NbSe2Br2 (space group C2/m), nanosheet, number of layers: 2 by HSE06+D3 => calculated smallest direct gap 2.053 eV
ZnSe (zinc monoselenide) (space group P42/mnm), (110) surface, film thickness 12.1 Å by LDA (remark: doubtful: it includes the strain energy of another functional's geometry) => E_surf 1.52 J/m2; vs experimental value: ZnSe (F-43m): surface energy = 0.6 J/m² ((110) face, fracture energy, fracture experiments)